First-principles data

TaMo (100) in Cmmm (11.2 Å thick film) was studied in PET-OMat-S (machine-learned potential), where its surface energy equals 3.04 J/m². The (11-20) surface of MgZnO2 in R-3m (4.5 Å film) was studied in DFT-PBE, where its surface energy equals 2.11 J/m². Within DFT-PBE, the (11-20) surface of ScGaMgO4 in R3m (5.0 Å film) is found to have a surface energy of 1.21 J/m². Within r²SCAN+rVV10, the (110) surface of K2Se3 in Cmc21 (17.9 Å film) (remark: doubtful: it includes the strain energy of another functional's geometry) is found to have a surface energy of 0.29 J/m². marcasite-type NiSb₂ (001) (9.7 Å thick film) was studied in DFT (LDA), where its surface energy equals 1.26 J/m². Within DFT-PBEsol, the (110) surface of TiTaGe2Si2 in F222 (8.4 Å film) is found to have a surface energy of 2.33 J/m². Within DFT-PBE, TiGeSi (110) in F222 (8.4 Å thick film) (remark: doubtful: it includes the strain energy of another functional's geometry) is found to have a surface energy of 1.92 J/m². AgAlSeTe (010) in Cc (13.2 Å thick film) was studied in DFT-PBE, where its surface energy equals 0.25 J/m². Within DFT-PBE, NbNiAl₂ (100) in I4̄m2 (5.7 Å thick film) is found to have a surface energy of 1.88 J/m². NaBiSe₂ (001) in Fd3̄m (12.1 Å thick film) was studied in DFT-PBE, where its surface energy equals 0.21 J/m². Within PET-OMAD-S (machine-learned potential), Zr₂GaSb (010) in Amm2 (7.7 Å thick film) is found to have a surface energy of 1.69 J/m². Within DFT-PBE, the (110) surface of CaCrO4 in I41/amd (7.8 Å film) (remark: doubtful) is found to have a surface energy of 0.40 J/m². Within EAM (force field), the (11-20) surface of NiCuAl3 in P-3m1 (8.1 Å film) is found to have a surface energy of 1.09 J/m². Within DFT-PBEsol, CoCu (112̄0) in P6̄m2 (7.4 Å thick film) is found to have a surface energy of 2.36 J/m². Li₂ClF (110) in P4/mmm (11.9 Å thick film) was studied in r²SCAN+D3(BJ) (remark: doubtful: it includes the strain energy of another functional's geometry), where its surface energy equals 0.09 J/m². Within PW91, thortveitite-type In₂Si₂O₇ (110) (15.4 Å thick film) (remark: doubtful: it includes the strain energy of another functional's geometry) is found to have a surface energy of 0.82 J/m². In experiments on Pd (fcc, Fm-3m), the mean surface energy is 2.1 J/m². The (10-10) surface of hcp Pd in P63/mmc (9.6 Å film) was studied in BLYP, where its surface energy equals 0.90 J/m². Within DFT-PBEsol, the (110) surface of Si2SnGe in P4/mmm (5.4 Å film) (remark: doubtful: it includes the strain energy of another functional's geometry) is found to have a surface energy of 0.46 J/m². NiCuAl₂ (110) in P4/mmm (4.1 Å thick film) was studied in WC (remark: doubtful: it includes the strain energy of another functional's geometry), where its surface energy equals 1.51 J/m². Measurements on Cd (phase not stated) find a mean surface energy of 0.67 J/m² (573 K). Within DFT (LDA), Cd (110) in I4/mmm (13.6 Å thick film) (remark: doubtful: it includes the strain energy of another functional's geometry) is found to have a surface energy of 0.49 J/m². Li₂GaAlO₄ (010) in C2/m (4.3 Å thick film) was studied in r²SCAN+rVV10 (remark: doubtful: it includes the strain energy of another functional's geometry), where its surface energy equals 2.32 J/m². Within DFT-r2SCAN, vacancy-ordered double perovskite Cs₂SnCl₆ (111) (17.9 Å thick film) is found to have a surface energy of 0.08 J/m². The (11-20) surface of wurtzite AlN in P63mc (9.4 Å film) was studied in MACE-MPA-0 (machine-learned potential), where its surface energy equals 2.12 J/m². The (111) surface of K2Te in Fm-3m (19.0 Å film) was studied in rSCAN (remark: doubtful: it includes the strain energy of another functional's geometry), where its surface energy equals 0.16 J/m². Within EAM (force field), W₃Mo (0001) in R3̄m (3.7 Å thick film) is found to have a surface energy of 2.88 J/m². Ti₃CN₂ (001) in Immm (4.5 Å thick film) was studied in WC (remark: doubtful: it includes the strain energy of another functional's geometry), where its surface energy equals 3.21 J/m². BCT-ZnO (110) (5.9 Å thick film) was studied in MACE-MPA-0 (machine-learned potential), where its surface energy equals 0.81 J/m². Experiment gives SiO2 (amorphous, fused silica) a mean surface energy of 0.3 J/m² (approximate, solid-vapour). Within PET-OMat-S (machine-learned potential), SiO₂ (010) in Cc (4.4 Å thick film) is found to have a surface energy of 0.54 J/m². Within rev-vdW-DF2, the (11-20) surface of In2AlP2As in P3m1 (10.4 Å film) (remark: doubtful: it includes the strain energy of another functional's geometry) is found to have a surface energy of 0.77 J/m². Cd₄S₃Se (010) in Cm (4.2 Å thick film) was studied in PBE+D3, where its surface energy equals 0.48 J/m². Within DFT-PBE, Y₂Ni₂SiTe (112̄0) in R3m (8.6 Å thick film) (remark: doubtful: it includes the strain energy of another functional's geometry) is found to have a surface energy of 1.20 J/m². MoAs₂ (100) in C2/m (7.9 Å thick film) was studied in DFT-PBE (remark: doubtful: it includes the strain energy of another functional's geometry), where its surface energy equals 1.10 J/m².